Within DFT (PBEsol), NiHgGe₄ (P4/mmm) (under 6 GPa pressure) is found to have a DOS near E_F (about ±0.2 eV) of 0.503 states/eV per atom.
TiPtSiGe (Pmn21) (+3% uniaxial strain along [100], other dimensions held) was studied in DFT (PBEsol) (remark: doubtful: the average over energy may be far from the value at the Fermi level itself, and can even change the other way), where its DOS near E_F (about ±0.2 eV) equals 0.410 states/eV per atom.
Within DFT (PBE), HfScB₂ (Pmc2₁) (using the HfTiB₂ cell parameters) is found to have a DOS near E_F (about ±0.2 eV) of 0.640 states/eV per atom.
Within DFT (PBEsol), VTa₂NbC₄ (Pmm2) (-0.75% [100] uniaxial strain) (remark: doubtful: the average over energy may be far from the value at the Fermi level itself, and can even change the other way) is found to have a DOS near E_F (about ±0.2 eV) of 0.405 states/eV per atom.
Within WC, ε-FeSi-type nickel monosilicide is found to have a DOS near E_F (about ±0.2 eV) of 0.349 states/eV per atom.
Pt₂Ti₂GeSi₃ (Pm) was studied in DFT (PBEsol), where its DOS near E_F (about ±0.2 eV) equals 0.614 states/eV per atom.
Mo₂ReS₆ (P3m1) (under biaxial strain of -1.5% in the (0001) plane) was studied in PBE+D3(BJ), where its DOS near E_F (about ±0.2 eV) equals 0.376 states/eV per atom, its largest local magnetic moment (spin contribution) equals 0.001 μB, its E_strained − E_unstrained equals 3.826 meV atom⁻¹ and its avg. in-plane stress (+ = tension) equals -2.360 GPa.
FeBC (P6̄m2) was studied in DFT (PBE), where its DOS near E_F (about ±0.2 eV) equals 0.302 states/eV per atom, its Fermi-surface average of v_F equals 4.033 10⁵ m/s, its spin polarization around the Fermi energy equals -62.51 % and its largest local magnetic moment (spin contribution) equals 2.610 μB.
Fe3Al (Fm-3m) was studied in DFT-LDA (remark: doubtful: the average over energy may be far from the value at the Fermi level itself, and can even change the other way), where its DOS near E_F (about ±0.2 eV) equals 0.827 states/eV per atom and its spin polarization around the Fermi energy equals -46.92 %.
Within DFT (PBEsol), HfWN2 (P-6m2) (at 8 GPa) is found to have a DOS near E_F (about ±0.2 eV) of 0.323 states/eV per atom and a Fermi-surface average of v_F of 2.905 10⁵ m/s.
Within DFT (r2SCAN), PbTaO₃ (Pm3̄m) (under 20 GPa pressure) is found to have a DOS near E_F (about ±0.2 eV) of 0.389 states/eV per atom.
PtCu₅ (C2/m) (+1% strain along the [001] axis, no transverse cell relaxation) was studied in WC, where its DOS near E_F (about ±0.2 eV) equals 0.316 states/eV per atom, its E_strained − E_unstrained equals 1.192 meV atom⁻¹ and its longitudinal stress in uniaxial tension (+) or compression (−) equals 2.902 GPa.
TiWN (Cm) (under biaxial strain of -0.75% in the (001) plane) was studied in DFT (PBEsol), where its DOS near E_F (about ±0.2 eV) equals 0.363 states/eV per atom, its E_strained − E_unstrained equals 2.090 meV atom⁻¹ and its avg. in-plane stress (+ = tension) equals -3.704 GPa.
Within DFT (PBEsol), TaVH (Cm) (under biaxial strain of -2% in the (001) plane) is found to have a DOS near E_F (about ±0.2 eV) of 0.603 states/eV per atom, a Fermi-surface average of v_F of 4.472 10⁵ m/s, an E_strained − E_unstrained of 6.981 meV atom⁻¹ and an avg. in-plane stress (+ = tension) of -5.439 GPa.
Within DFT-LDA, Pb₂Ge₂Se₃Te₃ (Cm) (under biaxial strain of +3% in the (001) plane) is found to have a DOS near E_F (about ±0.2 eV) of 0.493 states/eV per atom, an E_strained − E_unstrained of 4.942 meV atom⁻¹ and an avg. in-plane stress (+ = tension) of 0.935 GPa.
Sc₂Pd₃Al₃ (P4̄m2) (under biaxial strain of +1.5% in the (001) plane) was studied in DFT-LDA, where its DOS near E_F (about ±0.2 eV) equals 0.776 states/eV per atom.
Within r2SCAN+rVV10, ZrSnTe4 (P-3m1) is found to have a DOS near E_F (about ±0.2 eV) of 0.255 states/eV per atom.
B32 LiGa (using the LiAl cell parameters) was studied in DFT (r2SCAN), where its DOS near E_F (about ±0.2 eV) equals 0.145 states/eV per atom.
Within DFT-LDA, gamma-MoC (P-6m2) (+2.25% shear strain between [1-100] and [11-20]) is found to have a DOS near E_F (about ±0.2 eV) of 0.214 states/eV per atom and a Fermi-surface average of v_F of 5.570 10⁵ m/s.
Within DFT (PBE), FePtNi (P3m1) (under biaxial strain of -1.5% in the (0001) plane) is found to have a DOS near E_F (about ±0.2 eV) of 0.835 states/eV per atom, a Fermi-surface average of v_F of 4.155 10⁵ m/s, a spin polarization around the Fermi energy of -57.30 %, a largest local magnetic moment (spin contribution) of 2.796 μB, an E_strained − E_unstrained of 7.899 meV atom⁻¹ and an avg. in-plane stress (+ = tension) of -6.743 GPa.
Within DFT (PBE), OsAgS₃ (R3c) (under biaxial strain of +2% in the (0001) plane) is found to have a DOS near E_F (about ±0.2 eV) of 0.721 states/eV per atom, an E_strained − E_unstrained of 4.671 meV atom⁻¹ and an avg. in-plane stress (+ = tension) of 2.114 GPa.
Within DFT (r2SCAN), PbCdSeTe (Amm2) is found to have a DOS near E_F (about ±0.2 eV) of 0.089 states/eV per atom.
Within DFT (PBE), NbCr₃C₄ (Pmmm) (using the VCr₃C₄ cell parameters) is found to have a DOS near E_F (about ±0.2 eV) of 0.782 states/eV per atom, a spin polarization around the Fermi energy of 31.21 % and a largest local magnetic moment (spin contribution) of 0.843 μB.
Sc2Ru3Ni3C2 (P-4m2) (+1% biaxial strain in the (001) plane) was studied in DFT (r2SCAN), where its DOS near E_F (about ±0.2 eV) equals 0.613 states/eV per atom, its E_strained − E_unstrained equals 3.000 meV atom⁻¹ and its avg. in-plane stress (+ = tension) equals 3.839 GPa.